## B₂BaO₇Sc₂ (#155)
DFT (PBE) results
C44: 7.92 GPa
highest zone-center phonon frequency of the computed cell: 1192 cm⁻¹
Voigt-Reuss-Hill Poisson ratio ν_VRH: 0.388
polycrystalline longitudinal elastic wave velocity vl: 5.743 km/s
transverse wave speed cT in a polycrystalline solid: 2.461 km/s
Debye temperature ΘD from the average sound velocity: 315.5 K

## CoCuNi (#156)
EAM (force field) results
C44: 60.00 GPa

## Co₂Ir (#164)
MACE-MPA-0 (machine-learned potential) results
C44: 114.2 GPa
Voigt-Reuss-Hill Poisson ratio ν_VRH: 0.274
polycrystalline longitudinal elastic wave velocity vl: 5.653 km/s
transverse wave speed cT in a polycrystalline solid: 3.152 km/s
Debye temperature ΘD from the average sound velocity: 450.9 K

## AuCuSn₂ (#164)
PET-MAD-S 1.6 (machine-learned potential) results
C44: 31.14 GPa

## AlLaO₆Y₂ (#146)
MACE-MPA-0+D3(BJ) (machine-learned potential) results
C44: 53.79 GPa
Voigt-Reuss-Hill Poisson ratio ν_VRH: 0.334

## LaSi2TaO8 (I-4m2)
SevenNet-0 (machine-learned potential) results
C44: 44.01 GPa

## Co₉TaTi₂ (#123)
EAM (force field) results
C44: 95.88 GPa
Voigt-Reuss-Hill Poisson ratio ν_VRH: 0.336

## As₄Ga₂In₃P (#160)
DFT (PBE) results
remark: doubtful
C44: 26.87 GPa
Voigt-Reuss-Hill Poisson ratio ν_VRH: 0.273
empirical-model Hv: 4.382 GPa
polycrystalline longitudinal elastic wave velocity vl: 4.278 km/s
transverse wave speed cT in a polycrystalline solid: 2.392 km/s
Debye temperature ΘD from the average sound velocity: 265.3 K

## Ba₂FeTaO₆ (barium iron tantalate) (#123)
PET-OMat-S (machine-learned potential) results
C44: 96.52 GPa
Voigt-Reuss-Hill Poisson ratio ν_VRH: 0.235

## TiNb3C2N2 (P-6m2)
PET-OMat-S (machine-learned potential) results
C44: 68.40 GPa

## Cd₂S₃Se₂Zn₃ (#160)
Stillinger-Weber (force field) results
C44: 32.76 GPa

## HfNbW2C3 (R3m)
PET-OMat-S (machine-learned potential) results
C44: 44.92 GPa
Voigt-Reuss-Hill Poisson ratio ν_VRH: 0.342
polycrystalline longitudinal elastic wave velocity vl: 5.476 km/s
transverse wave speed cT in a polycrystalline solid: 2.685 km/s
Debye temperature ΘD from the average sound velocity: 388.0 K